Computed values

According to transition-state theory on r²SCAN+rVV10, the reaction HfCp(NMe2)3 → Hf(C5H5)(NMe2)2* + NMe2* (HfCp(NMe2)3 = (cyclopentadienyl)tris(dimethylamido)hafnium) at a full inhibitor layer of diethyl sulfide (bound by Et2S → C2H5S* + C2H5*; 2.7 per nm²) on W(110) (clean surface) (1.48 nm² cell, gas at 10 Pa) (remark: not checked against measurements; from a constrained structure, not a true saddle; the inhibitors move aside, over an unknown barrier; with estimated vibrations) has a log10 of the forward prefactor in s⁻¹ at 250 °C, with the adsorbed state as the initial state of 8.2 and a decadic logarithm of the rate coefficient in s⁻¹ for reaction out of the adsorbed state at 250 °C of -16.7.

At the LAK on r²SCAN geometries level, an In atom (with a share of the trapped electrons; neighbours O at 2.09, 2.15 and 2.18 Å; nearest metal Zn at 2.79 Å; 1.62 Å from the defect) at an O vacancy (charge 0; the missing O was bonded to 1 In, 1 Ga and 1 Zn; nearest metals In at 1.6 Å, Ga at 1.7 Å, Zn at 1.8 Å, In at 3.7 Å and Zn at 4.0 Å) in amorphous InGaZnO4 of low density (4.75 g/cm³) (remark: such values missed their lab check, which had only other elements; a learned potential made the glass; the sign means little, as η is near 1) shows a ¹¹⁵In NMR quadrupolar coupling parameter C_Q of -355 MHz and an electric-field-gradient (EFG) asymmetry η of 0.96.

At the rev-vdW-DF2 level, the band of the skeletal bend at Mo bonded to Cl and four O (mixed with the skeletal bend at Hf bonded to seven O; one mode per cell) at the reacting site after the step MoO2Cl2 → MoO2Cl* + Cl* on m-HfO2(-111) surface without adsorbates (1.3 nm² cell) (remark: such values missed their lab check in r2SCAN+rVV10; the product may have lower forms) shows a harmonic vibrational frequency of 471 cm⁻¹.

At the HSE06 (relaxed in HSE06) + transition-state theory with r²SCAN prefactors level, amorphous indium gallium zinc oxide (In:Ga:Zn = 10:1:1 in atomic ratio) with interstitial hydrogen (mean over sites) (remark: a learned potential made the glass; not checked against measurements; in r2SCAN it would probably ionise first at some sites) shows a log10 of the hop rate (s⁻¹) for the lowest-barrier H jump between metal atoms, charge state -1, 100 °C of 1.9, a log10 of the hop rate (s⁻¹) for the lowest-barrier H jump between metal atoms, charge state -1, 250 °C of 5.1 and a log10 of the hop rate (s⁻¹) for the lowest-barrier H jump between metal atoms, charge state -1, 400 °C of 6.9.

At the r²SCAN-D4//ωB97X-D3(BJ) level, gaseous GeMe2(OH)2 (name: dihydroxydimethylgermane) (remark: not checked against measurements) shows a vertical ionization potential of 9.82 eV and an adiabatic ionisation potential (AIP) of 9.23 eV.

At the r²SCAN+rVV10//rev-vdW-DF2 level, Al(N(CH3)2)3 adsorbed on Al-terminated RuAl(100) (remark: the same calculation in rev-vdW-DF2 missed its lab check on binding energies) shows a harmonic-oscillator adsorption free energy at 10 Pa, 200 °C of -1.54 eV, a harmonic-oscillator adsorption free energy at 10 Pa, 300 °C of -1.22 eV and a harmonic-oscillator adsorption free energy at 10 Pa, 400 °C of -0.90 eV.

According to DFT-r2SCAN, wurtzite Al0.75Sc0.25N with substitutional Be (4.17% of cations) and substitutional O (4.17% of anions) (stress-free, one quasi-random Al34Sc12Be2N46O2 cell, single domain) (remark: not checked against measurements) has an elastic modulus C11 of 318 GPa, an elastic modulus C12 of 140 GPa, an elastic modulus C13 of 124 GPa, an elastic modulus C33 of 243 GPa and an elastic modulus C44 of 105 GPa.

At the detailed balance with unit sticking on optB88-vdW//rev-vdW-DF2 level, SiBr4 on Si-terminated tetragonal MoSi2(112) (remark: the same calculation in rev-vdW-DF2 missed its lab check on binding energies) shows a log10 k_des (s⁻¹) at 200 °C of 10.3, a log10 k_des (s⁻¹) at 300 °C of 11.3 and a log10 k_des (s⁻¹) at 400 °C of 12.0.

According to rev-vdW-DF2//r²SCAN+rVV10, the reaction Ru(tmm)(CO)3 → Ru(tmm)(CO)2* + CO* (Ru(tmm)(CO)3 = tricarbonyl(trimethylenemethane)ruthenium) at a full inhibitor layer of trimethoxy(propyl)silane (bound by Si(nPr)(OMe)3 → SiC6H15O3* + ½ H2; 1.9 per nm²), less one molecule per cell, on Ru(0001) (clean surface) (1.57 nm² cell) (remark: not checked against measurements; other bonds change too) has an apparent activation energy relative to the separated reactants of -3.37 eV, a TS energy on the inhibited surface relative to that on the uninhibited surface, each at its best site of -0.04 eV and a reaction energy with the products still adsorbed, referenced to the separated reactants of -3.49 eV.

At the r²SCAN ΔSCF on r²SCAN+rVV10 geometries level, a surface Ir atom (bonded to 9 Ir, and to F of the adsorbate; 1.3 Å below the adsorbate-free surface's top heavy atom) beside intact adsorbed hexafluorobutadiene on Ir(111) slab with a p(2×2) array of O adatoms in threefold fcc positions (¼ monolayer) (coverage 0.98 per nm²) (remark: its lab check passed, but had no case like this; at best metastable, as a reacted form is lower; a bond of the surface opens) shows an Ir 4f7/2 binding energy (referenced to the Fermi level, calibrated to one measured line) of 60.58 eV, an Ir 4f7/2 core-level shift with respect to the substrate line of -0.23 eV, a ΔBE_initial(Ir 4f7/2) vs. substrate peak of -0.19 eV and a final-state component of the Ir 4f7/2 CLS (referenced to the substrate line) of -0.04 eV.

According to ωB97M-V//ωB97X-D3(BJ), the appearance of Cl⁺ from gaseous WCl(OH) under electron impact (co-products: W(OH) + 2 e⁻) (remark: not checked against measurements; a ground state's spin is unsure) has a 0 K thermochemical limit for the reaction of 17.90 eV.

At the r²SCAN ΔSCF on HSE06 geometries level, an Al atom (bonded to 1 F at 1.74 Å, 3 O at 1.76 to 2.09 Å and 1 Si at 2.40 Å; bonded to the added F; 2.2 Å into the amorphous Al2O3 from the interface) at an O vacancy with added F (charge -1; 1.1 Å into the amorphous Al2O3 from the interface) in a stack of non-crystalline Al2O3 layer over a non-crystalline SiO2 underlayer (remark: atoms' shifts narrowly missed their lab check; one small model of the interface; atoms move off their sites; the frozen core made Al's shifts 12% off in test molecules) shows an Al 2p chemical shift from the average binding energy in the bulk-like region of the amorphous Al2O3 in the absence of the defect of -1.35 eV.

At the optB88-vdW//rev-vdW-DF2 level, Sc(CH3)Cl2 adsorbed on Al/Sc-terminated Al3Sc(111) (remark: the same calculation in rev-vdW-DF2 missed its lab check) shows a formation energy relative to Sc(s), CH4(g), HCl(g) and H2(g) of -4.93 eV.

At the r²SCAN+rVV10 level, the etch step (*O)(*Si)(*SiH)SiH + H(g) → (*O)(*SiH)SiH2 + *Si• (H• breaking the Si-Si back bond; O inserted in one of its back bonds) on (2×1)-reconstructed Si(100) surface with each dimer atom capped by a single H (1.18 nm² cell) shows a zero-point energy correction to the reaction energy relative to the separated reactants of 0.20 eV.

At the DFT-PBEsol level, Co at the Σ17(410)[001] STGB in fcc Cu (one solute atom per 0.79 nm²) (remark: only its sign in r2SCAN was checked against measurements) shows an effect of solute on work of separation, per solute atom, Rice-Wang (positive = cohesion-enhancing, negative = embrittling), without solute rearrangement to other surface sites of 0.26 eV.

At the HSE06 on r²SCAN geometries level, a Zn atom (bonded to 4 O; 3.19 Å from the defect) at an O vacancy holding two H (charge +2; as one H on metal and a hydroxyl; the missing O was bonded to 1 In, 1 Ga and 2 Zn; nearest metals In at 2.0 Å, Zn at 2.2 Å, Zn at 2.4 Å, Ga at 2.6 Å and Zn at 3.5 Å) in amorphous multicomponent oxide with In, Ga and Zn cations in a mole ratio of 1:1:2 (remark: such values missed their lab check; a learned potential made the glass; includes a lasting rearrangement of the glass) shows a ⁶⁷Zn quadrupole coupling C_Q (eQV_zz/h) of -15.5 MHz.

At the PW6B95-D3(BJ)//ωB97X-D3(BJ) level, the gas-phase protolysis Ir(EtCp)(chd) + N2H4 → Ir(NH2NH)(chd) + EtCpH (EtCpH: 1-ethylcyclopentadiene, chd: 1,3-cyclohexadiene) (remark: the same calculation in ωB97M-V missed its lab check on activation energies) shows a Δ‡H at 298 K (singlet PES, referenced to separated reactants) of 159.9 kJ/mol.

At the CCSD(T)//ωB97X-D3(BJ) level, the gas-phase dissociative electron attachment e⁻ + BMeF2 → BMeF + F⁻ (remark: not checked against measurements) shows a 0 K thermochemical limit for the reaction of 4.06 eV.

At the rev-vdW-DF2 level, Mo(110): cyclo[C(CH2CH2)CHCHCHCH]* → cyclo[C(CHCH2)CHCHCHCH]* + H* shows a d(C–H) at the transition state for the bond being cleaved of 1.43 angstrom, a magnitude of the imaginary frequency at the transition state in the rigid-slab approximation of 843 cm⁻¹, a net Bader charge of the adsorbate at the transition state of -1.54 e and a ZPE correction to the forward barrier of -0.16 eV.

According to B3LYP-D4/C-PCM, the third intermediate in the aqueous cleavage of the Si-N bond of Si(NHSiH3)F2-NHSiH3 (a cluster model of silicon nitride) by water (helped by H3PO4) (3 further explicit waters, etchant at 1 mol/L, associative path; at this point: adduct) has a length of the Si–N bond to the leaving group of 1.917 angstrom, a length of the new Si-O bond of 1.628 angstrom and an angle between the newly bound group and the leaving group at the reaction center of 95 deg.

At the transition-state theory on rev-vdW-DF2 on r²SCAN+rVV10 geometries level, one CO2 molecule in SiOCN (amorphous, 11 at% H, model formula Si40O40N18C10H14) (remark: not checked against measurements; the glass is a bond-switching model; for the intact gas, which may also react with the glass; uncertain by an order of magnitude or more; a real film may be far more permeable) shows a common logarithm of the infinite-dilution permeability in mol m⁻¹ s⁻¹ Pa⁻¹ at T = 200 °C (median of 5 supercells) of -24.4 and a common logarithm of the infinite-dilution permeability in mol m⁻¹ s⁻¹ Pa⁻¹ at T = 400 °C (median of 5 supercells) of -21.7.

At the r²SCAN+rVV10 level, the reaction N-H* + Hf(MeCp)2Me(OMe) → N-Hf(MeCp)2(OMe)* + CH4 (Hf(MeCp)2Me(OMe) = methoxo(methyl)bis(methylcyclopentadienyl)hafnium) at a full inhibitor layer of acetylacetone (enol) (bound by Hacac + NH2* → C5H7O2* + NH3; 3.4 per nm²), less one molecule per cell, on a-Si3N4 slab terminated by NH2 (4.3 nm⁻²) and NH (4.3 nm⁻²) (1.16 nm² cell) (remark: an unconfirmed saddle; one patch of a glass that a learned potential made; the slab has a lower form) shows a q_B(reacting N, TS) from Bader charge analysis of -1.71 e, a q_B(reacting H, TS) from Bader charge analysis of 0.30 e, a q_B(reacting Hf, TS) from Bader charge analysis of 2.30 e and a q_B(reacting C, TS) from Bader charge analysis of -0.41 e.

According to DFT-r2SCAN, hydrogen interstitial (H_i) in amorphous In-Zn oxide with In:Zn = 1:3 (charge +1, as a hydroxyl whose O is bonded to Zn at 1.97 Å, Zn at 2.07 Å, In at 2.27 Å, with the next O 2.7 Å from H) (remark: a learned potential made the glass; this method's wavenumbers just missed their lab check) has a harmonic O-H stretching frequency of 3708 cm⁻¹, an O-H bond length of 0.969 angstrom and a H Bader charge of 0.57 e.

According to DFT-r2SCAN, interstitial H at the single Shockley stacking fault (4,2) on (0001) in SiC [P63mc] (6H polytype, Zhdanov numbers counted towards the Si face, charge +1) (remark: not checked against measurements) has a ΔE_seg (most stable site in or adjacent to the polar fault vs. the side where the guest is lower in energy, < 0 if bound) of 0.000 eV.

According to r²SCAN+rVV10, a free-standing rock-salt (Fm-3m) GaN(100) slab with 9 cation layers (bare) (remark: not checked against measurements) has a surface stress f_xx (x along the 2.98 Å cell edge, tensile > 0) of 4.12 N/m, a surface stress σ_s perpendicular to the 2.98 Å cell vector (negative if compressive) of 4.11 N/m and a surface shear stress magnitude along the 2.98 Å cell vector of 0.00 N/m.

According to r²SCAN+rVV10, a top Ga atom (originally bonded to 3 F and 2 O) carrying 1 hfac (the surface has 1 F fewer) on fluorinated β-Ga2O3(010) with 11.6 F/nm² (1.37 nm² cell) (remark: a state may be metastable; the surface is metastable, as it has a lower form) has a Bader charge of the Ga atom of 2.10 e, a summed ligand Bader charge of -0.62 e, a distance the Ga atom is displaced outwards of 0.11 angstrom, a shortest Ga-surface bond distance, d_min of 1.89 angstrom and a residual coordination number of the Ga atom to the surface of 4.

According to HSE06 on r²SCAN geometries, In2O3 (Ia-3) at a substitutional Hf doping level of 1.9×10²¹/cm³ (6.25% of In positions) (periodic array of neutral dopants, site beside 6 O, at the undoped r2SCAN lattice, site symmetry 2, no spin-orbit coupling) (remark: not checked against measurements; another form is close in energy, and other methods may prefer it) has a change in VBM energy due to doping, with the host atom cores as reference of -0.098 eV, a remaining spectral weight at the top of the valence band of 90 %, a Hf character of the VBM of 0.2 %, a ΔE_C on doping (host-core aligned) of -0.086 eV, a spectral weight P_Km(k) of the conduction band edge state of 98 % and a Hf contribution to the conduction band minimum of 1.6 %.

According to r²SCAN+rVV10, a 3-atom Al cluster on TiN(111), with a full layer of NH in the places of the next N (lowest flat-lying form) (remark: an idealized termination) has a minimum Al–Al distance within the cluster of 2.89 angstrom, a d_min(N_surf) of 1.92 angstrom, a net Bader charge of the cluster of 4.61 e, a Hirshfeld-partitioned net spin moment on the supported cluster of 0.1 μ_B and an E_adh, frozen free-cluster reference (positive = bound) of 6.73 eV.

According to r²SCAN on r²SCAN+rVV10 geometries, a surface Al atom (bonded to 6 Ni and 2 Al, and to Cl of the adsorbate; 0.2 Å above the adsorbate-free surface's top heavy atom; one of 4 alike) beside intact adsorbed WCl5 on clean NiAl(110) surface (coverage 1.08 per nm²) (remark: may include a change of magnetic state) has a Bader charge on Al in the core-hole state, including the charge of the hole of 0.34 e.

According to ωB97M-V//ωB97X-D3(BJ), the gas-phase H + MoI4 abstraction product complex before dissociation into MoI3 and HI (quartet) (remark: not checked against measurements) has a H(298 K) − ΣH(free reactants, 298 K) of -119.7 kJ/mol.

According to vdW-DF2, H2O on the clean W-terminated WC(0001) surface (coverage 1.14 per nm², intact) has a shortest bond from adsorbate O to surface W of 2.40 angstrom.

At the r²SCAN+rVV10 level, a C atom (in a molecule with no bond to the surface; bonded to 3 H and Ga; C-Ga 1.96 Å) of intact adsorbed GaMe3 on amorphous SiO2 bearing 4.1 OH groups per square nanometer (coverage 0.69 per nm²) (remark: one small patch, and a learned potential made the glass; the surface is metastable, as it has a lower form) shows an internuclear distance of the carbon-hydrogen bond of 1.09 angstrom and a z − z(top heavy atom of the adsorbate-free surface) of 1.7 angstrom.